Simulation summary

MgO (space group Fm-3m) (uniaxial ε_[001] = +1.6%, ε⊥ = 0) was studied in rigid-ion Morse (force field), where its strain energy equals 2.091 meV atom⁻¹ and its σ (uniaxial, tension positive) equals 4.242 GPa.